Ca₄LaBiTa₂O₁₂ (P2₁) / r2SCAN meta-GGA / shear elastic modulus: 65 GPa
Cs₆Cu₂Si₂Te₇Se (Pm) / r2SCAN meta-GGA / shear elastic modulus: 6 GPa / Young's modulus E: 15 GPa
Ni(BrO3)2 (P21) / r2SCAN+U / shear elastic modulus: 20 GPa / Young's modulus E: 49 GPa
Os8Al4Ge3Si6 (C2/c) / r2SCAN meta-GGA / shear elastic modulus: 117 GPa / Young's modulus E: 298 GPa
Mn3Al2Si4 (Cmcm) / r2SCAN meta-GGA / shear elastic modulus: 117 GPa / Young's modulus E: 271 GPa
MgZnAsI (P3̄m1) / r2SCAN meta-GGA / shear elastic modulus: 13 GPa / Young's modulus E: 33 GPa
BaWO₃F₂ (P2₁) / r2SCAN meta-GGA / shear elastic modulus: 25 GPa / Young's modulus E: 63 GPa
CsRbCd₂MnTe₄ (Ima2) / r2SCAN+rVV10 / shear elastic modulus: 10 GPa / Young's modulus E: 26 GPa
Ag₄Al (I4/m) / r2SCAN meta-GGA / shear elastic modulus: 23 GPa / Young's modulus E: 65 GPa
AsOCl (P2₁2₁2₁) / r2SCAN+D4 / shear elastic modulus: 7 GPa / Young's modulus E: 17 GPa
Au2Cd3 (Cmcm) / r2SCAN meta-GGA / shear elastic modulus: 22 GPa / Young's modulus E: 61 GPa
WSi₂O₇ (Pa3̄) / r2SCAN meta-GGA / shear elastic modulus: 66 GPa / Young's modulus E: 171 GPa
Cs₂MnSnO₄ (Pca2₁) / r2SCAN+U / shear elastic modulus: 18 GPa / Young's modulus E: 49 GPa
Bi₂GaAsTe₆ (R3̄) / r2SCAN+rVV10 / shear elastic modulus: 14 GPa / Young's modulus E: 35 GPa
SrCeV₂O₈ (I4̄), spin polarisation off / r2SCAN+U / shear elastic modulus: 47.7 GPa / Young's modulus E: 127 GPa
K8Al2O7 (Pa-3) / r2SCAN meta-GGA / shear elastic modulus: 12 GPa / Young's modulus E: 34 GPa
KSrP (P4/nmm) / r2SCAN+rVV10 / shear elastic modulus: 6 GPa / Young's modulus E: 17 GPa
LiInTe2 (R-3m) / r2SCAN+rVV10 / shear elastic modulus: 24 GPa / Young's modulus E: 59 GPa
RaHfSe₃ (Pnma) / r2SCAN+rVV10 / shear elastic modulus: 15 GPa / Young's modulus E: 40 GPa
Zn4PtO5 (P42/mmc) / r2SCAN meta-GGA / shear elastic modulus: 36 GPa / Young's modulus E: 101 GPa
Sn₄S₅ (I4/m) / r2SCAN meta-GGA / shear elastic modulus: 21 GPa / Young's modulus E: 56 GPa
RuIr₃BeSi₂ (Pnma) / r2SCAN meta-GGA / shear elastic modulus: 129 GPa / Young's modulus E: 336 GPa
Ba₃Mn₇O₁₀ (Pmmm) / r2SCAN+U / shear elastic modulus: 54 GPa / Young's modulus E: 141 GPa
Nb₃Ag (Pm3̄n) / r2SCAN+rVV10 / shear elastic modulus: 61 GPa / Young's modulus E: 165 GPa